Computed values

model 2 of the a-SiO2/a-InGaZnO4 interface with a nearby O vacancy and added N, 1.3 Å into the amorphous InGaZnO4 from interface 2 | DFT (r2SCAN) (remark: one site in one model; a lower structure may be missing; the defect moves or rebonds away from this site; includes a wider rearrangement of the stack; not checked against measurements) | binding energy of N relative to a free N atom (positive if bound), charge state +2 before and after binding: 2.49 eV